Simulation summary

DFT-r2SCAN gives the Σ13 (510)[001] symmetric tilt grain boundary in bcc Fe (remark: this method missed its lab check; r2SCAN probably overstates its magnetism) an EGB of 1.261 J m⁻² and an excess volume per unit area of 0.29 Å. DFT-r2SCAN gives the Σ27 (115)[1-10] symmetric tilt grain boundary in bcc Mo (remark: this method missed its lab check) an EGB of 2.289 J m⁻² and an excess volume per unit area of 0.29 Å. DFT-r2SCAN gives the Σ77 (645)[11-2] symmetric tilt grain boundary in CsCl-type RhAl (remark: not checked against measurements) an EGB of 1.726 J m⁻² and an excess volume per unit area of 0.45 Å. RPBE gives the Σ67 (776)[1-10] symmetric tilt grain boundary in bcc Ta (remark: the same calculation in r2SCAN missed its lab check; may depend on the cell's size) an EGB of 1.337 J m⁻². DFT-r2SCAN gives the Σ13 (52-70)[0001] symmetric tilt grain boundary in hcp Ru (remark: this method missed its lab check) an EGB of 1.983 J m⁻² and an excess volume per unit area of 0.31 Å. DFT-PBEsol gives the (31-41) twin boundary in TiB2 of AlB2 structure type (remark: not checked against measurements) an EGB of 3.656 J m⁻². DFT-PBEsol predicts that the Σ67(972)[-111] symmetric tilt grain boundary of fcc Cu (remark: the same calculation in r2SCAN missed its lab check) has an EGB of 0.940 J m⁻². DFT-PBEsol gives the asymmetric 40.5° grain boundary (5 -14 3)/(-5 -13 6) (Σ23) in CsCl-type OsAl (remark: not checked against measurements; a lower structure may exist) an EGB of 1.6 J m⁻². DFT-r2SCAN gives the Σ41 (443)[1-10] symmetric tilt grain boundary in fcc Ir (remark: this method missed its lab check; a lower structure may exist) an EGB of 1.471 J m⁻² and an excess volume per unit area of 0.22 Å. DFT-PBEsol gives the (21-32) twin boundary in MoP of WC structure type (remark: not checked against measurements) an EGB of 1.975 J m⁻². RPBE predicts that the Σ13 (320)[001] symmetric tilt grain boundary in rock-salt TaC (remark: not checked against measurements) has an EGB of 1.973 J m⁻². DFT-PBEsol gives the Σ7 (321)[-111] symmetric tilt grain boundary in fcc Ag (remark: the same calculation in r2SCAN missed its lab check) an EGB of 0.647 J m⁻².